Computed values

At the r²SCAN level, Cs2PO3F (Pnma, #62) shows a formation energy per atom of -2.64 eV/atom.
At the PBEsol level, the (0001) surface of FeCo2 (P-3m1) (6.2 Å film) shows a net magnetic moment μ of 2.05 Bohr magnetons per atom.